| crystal | space group | theory | remark | highest-frequency Γ mode without LO–TO splitting [cm⁻¹] |
|---|---|---|---|---|
| Br₄CaK₂ | C2/m | PBEsol | without LO-TO splitting | 209 |
| Nb₃Ni₅Sb₅ | C2 | PBEsol | without LO-TO splitting | 285 |
| CaMgSc₂Zn₄ | R3̄m | SevenNet-0 (machine-learned potential) | without LO-TO splitting | 210 |
| ordered Ba₀.₅Sr₀.₅Au₂ | P6/mmm | PBEsol | without LO-TO splitting | 132 |
| Ti2RuAu | P4/mmm | PET-OMat-S (machine-learned potential) | without LO-TO splitting | 300 |
| LaPdPt₂Si₂ | P3̄m1 | PET-OMAD-S (machine-learned potential) | without LO-TO splitting | 332 |
| Al₃Ir₂La | Cmcm | PET-OMat-S (machine-learned potential) | without LO-TO splitting | 455 |
| In₃La₃Pt₂ | P6̄2m | PBEsol | without LO-TO splitting | 152 |